First-principles data

formula	symmetry	system	method	remark	result
HfO2(-111) (monoclinic, fluorinated, F coverage 18.3 nm⁻²)	-	surface Hf atom (bonded to 4 F and 4 O; 2.2 Å below the adsorbate-free surface's top heavy atom) beside intact adsorbed ZnEt2, adsorbed at an areal density of 0.76/nm²	PBEsol ΔSCF on r2SCAN+rVV10 geometries	its lab check passed, but had no case like this; the surface is metastable, as it has a lower form; a bond of the surface opens; less sure, as electrons probably drifted into a level that the hole pulls down; less sure for a transition metal in a compound	core-level Hf 4f7/2 binding-energy shift (relative to the substrate's own line) 0.92 eV
amorphous silicon oxycarbide with 9% C and no H (modelled as Si42C10O64)	-	reaction Si-O + HBr → Si-Br + H-O of one molecule with one Si-O bond, at one 1.67 Å bond picked as typical, with the attacked Si bonded to 3 O and 1 C, and the leaving O to 2 Si at an angle of 131° to the bond, in the product	r2SCAN+rVV10	the glass is a bond-switching model	Bader charge of the attacked Si 3.01 e; Bader charge of the leaving O -1.50 e; Bader charge of the molecule's Br -0.67 e; Bader charge of the transferred H 0.67 e
initially bare 4H-SiC(11-20) after adsorption of 3.7 HF per nm²	-	removal of one surface atom as SiF(g), 1.07 nm² slab cell	r2SCAN+rVV10	not checked against measurements; an upper bound	removal energy (at the easiest site found, with any ligands taken from the surface) 9.68 eV
bare Ag(111)	-	ordered monolayer of the carboxylic acid C7H6O2 (R-COOH → RCOO* + ½ H2, R = phenyl)	rev-vdW-DF2	not checked against measurements; a small difference, which magnifies errors	reaction energy per added molecule (on going from 3.47 to 3.97 per nm², negative if favourable) -1.2 eV; reaction energy per added molecule (on going from 3.97 to 4.63 per nm², negative if favourable) -1.2 eV
the gas-phase dissociative ionization e⁻ + ReO2F3 → ReO2F2 + F⁺ + 2 e⁻	-	-	CCSD(T)//ωB97X-D3(BJ)	not checked against measurements; some of this molecule's thresholds have a large triples correction	thermochemical threshold energy at 0 K 21.46 eV
Al2SbAs	P-4m2	Zn on Al's site, an ordered alloy	hybrid DFT (HSE06)	spin-orbit coupling matters here, and is left out; may be too deep; not converged with the cell's size; not checked against measurements	transition level above valence band (0/-1) 0.29 eV; transition level below conduction band (0/-1) 1.05 eV
InGaZnO4 (R3m) with I on 2.78% of the O sites (1.4×10²¹ cm⁻³)	-	crystal with Ga and Zn in separate layers, periodic array of neutral dopants, site beside 1 Ga and 3 Zn, at the undoped r2SCAN lattice, no spin-orbit coupling	LAK on r2SCAN geometries	not checked against measurements	Fermi level above the conduction band edge 1.302 eV
amorphous In-Ga-Zn-O (In:Ga:Zn = 5:1:6)	-	O atom (bonded to 1 In and 3 Zn; 3.10 Å from the defect) at an O vacancy (charge 0; the missing O was bonded to 1 In and 2 Zn; nearest metals In at 1.3 Å, Zn at 1.7 Å, Zn at 2.7 Å, Zn at 2.8 Å and Zn at 3.2 Å)	DFT (r2SCAN)	not checked against measurements; a learned potential made the glass; includes a lasting rearrangement of the glass; with the core hole its sign may differ	initial-state O 1s binding-energy shift (relative to its element's mean in the defect-free film) -0.18 eV; initial-state O 1s binding-energy shift (relative to the same atom without the defect) 0.04 eV